According to DFT-LDA, BeSe (P-3m1) has a cell volume per atom of 18 Å³/atom.